First-principles data

When LiMnCl3 (R-3) is calculated with HSE06, the theoretical bandgap is 5.18 eV.
We ran r²SCAN on Ti3AlC (P4/mbm) and found that its theoretical bandgap is 0.00 eV.